{"compound": "cubic Ca2Sn", "space_group": "Fm-3m", "system": "Si substituting for Sn, 1 in 8", "method": "HSE06 hybrid DFT", "theoretical largest eigenvalue gap in the neighborhood of the Fermi level [eV]": 0.947, "theoretical HOMO-LUMO gap [eV]": 0.947, "measured": "undoped Ca2Sn (Pnma): band gap = 0.9 eV (298 K, from conductivity slope or optical absorption edge, not stated which)"}
{"compound": "In₂GaTeSe₂", "space_group": "Cm, #8", "method": "r2SCAN+D3(BJ)", "conduction-band effective mass [m_0]": 0.12}
{"compound": "Nb₂Ru", "system": "(001) thin film, about 10 Å thick", "method": "DFT-LDA", "theoretical energy band gap [eV]": 0.00}
{"compound": "Hf₂GaC(112̄0)", "space_group": "R3̄m, #166", "system": "9.8 Å film", "method": "r2SCAN+SOC", "DOS within ~0.2 eV of EF [states/eV per atom]": 0.524}
{"compound": "MgY₄Ga₃", "space_group": "P4/mmm, #123", "system": "neutral Ga-site vacancy (site 2 of 3), 32-atom cell", "method": "r2SCAN+D3(BJ)", "DOS within ~0.4 eV of EF [states/eV per atom]": 0.625}
{"compound": "In₈N₃P₂As₃", "space_group": "Pm, #6", "system": "neutral P-site vacancy (site 2 of 2), 32-atom cell, from the pure elements", "method": "PBEsol+D3", "remark": "doubtful: it includes the strain energy of another functional's geometry", "formation energy E_f [eV]": 1.33}
{"compound": "Rb₂LiTiCl₆(101̄0)", "space_group": "P3̄m1, #164", "system": "18.1 Å film", "method": "HSE06 hybrid DFT", "remark": "doubtful: the cells may differ in a second way, such as a distortion that only some of them made, so their differences needn't come from the stated change", "theoretical energy band gap [eV]": 2.62}
{"compound": "C15 TiCr₂", "system": "Cd dopant on a Ti site, 1 in 8", "method": "DFT (PBEsol)", "ΔE_sub [eV]": 2.03}
{"compound": "UPdGa", "space_group": "P-62m", "system": "(10-10) surface, 11.7 Å film", "method": "DFT (PBEsol)", "E_vac − EF [eV]": 3.33}
{"compound": "BaAg₂Zn₂", "space_group": "I4/mmm, #139", "system": "Ga dopant on a Zn site, 1 in 10", "method": "HSE06 hybrid DFT", "ΔE_sub [eV]": -0.24}
{"compound": "Rb3CrH6", "space_group": "Fm-3m", "system": "(110) surface, 9.3 Å film", "method": "r2SCAN+rVV10", "valence band maximum below the vacuum level [eV]": 3.80}
{"compound": "W₂IrCo", "space_group": "P4/mmm, #123", "system": "neutral Ir-on-Co antisite defect, 32-atom cell, from the pure elements", "method": "DFT (PBEsol)", "formation energy E_f [eV]": -0.50}
{"compound": "Pd₂Ge₃", "space_group": "Pnma, #62", "system": "Co dopant on a Pd site (6-fold site), 6.25% Co", "method": "r2SCAN meta-GGA", "DOS within ~0.4 eV of EF [states/eV per atom]": 0.267}
{"compound": "Hf₆Zr₂Mn", "space_group": "P6̄2m, #189", "system": "Ti dopant on a Zr site, 1 in 6", "method": "HSE06 hybrid DFT", "remark": "doubtful: it includes the strain energy of another functional's geometry", "ΔE_sub [eV]": -0.13}
{"compound": "Au₂Zn₂Al(110)", "space_group": "Cmc2₁, #36", "system": "12.5 Å film", "method": "optB88-vdW", "DOS within ~0.2 eV of EF [states/eV per atom]": 0.258}
{"compound": "Hf₂PtSe₄Te₂", "system": "Sb dopant on a Te site (next to 2 Hf and 1 Pt) in a sheet, 1 in 10", "method": "DFT (PBEsol)", "theoretical largest eigenvalue gap in the neighborhood of the Fermi level [eV]": 0.347, "theoretical HOMO-LUMO gap [eV]": 0.000}
{"compound": "FeGa₃", "space_group": "P4₂/mnm, #136", "system": "Co dopant on a Fe site, 1 in 8", "method": "optPBE-vdW", "remark": "doubtful: the moment doesn't fit the electron count, so bands are partly filled on this k-mesh", "theoretical largest eigenvalue gap in the neighborhood of the Fermi level [eV]": 0.285, "theoretical HOMO-LUMO gap [eV]": 0.000}
{"compound": "SrHN", "space_group": "I4mm", "method": "DFT (PBEsol)", "average volume per atom [Å³/atom]": 13.9}
{"compound": "K3OBr", "space_group": "P4/mbm", "system": "(100) surface, 10.9 Å film", "method": "r2SCAN+D4", "specific surface energy [J/m²]": 0.33}
{"compound": "Hf₆GaBi₂", "space_group": "P6̄2m, #189", "method": "MS1", "formation enthalpy [eV/atom]": -0.33}
{"compound": "AgCuF₆(101̄0)", "space_group": "R3̄, #148", "system": "4.5 Å film", "method": "HSE06 hybrid DFT", "theoretical energy band gap [eV]": 2.27}
{"compound": "NbTi₃O₈", "space_group": "Immm, #71", "system": "neutral O-site vacancy (site 2 of 3), 36-atom cell, from the pure elements", "method": "MACE-MPA-0 (machine-learned potential)", "formation energy E_f [eV]": 5.06}
{"compound": "V5W4Ru", "space_group": "P4/mmm", "system": "(110) surface, 8.6 Å film", "method": "DFT (PBEsol)", "E_vac − EF [eV]": 4.83}
{"compound": "Ag₂PdSnF₈(110)", "space_group": "P1̄, #2", "system": "3.7 Å film", "method": "r2SCAN meta-GGA", "average nearest-neighbor distance ⟨dNN⟩ [angstrom]": 2.050, "film thickness measured between the outermost atomic centers [angstrom]": 2.833, "minimum interatomic distance [angstrom]": 1.959}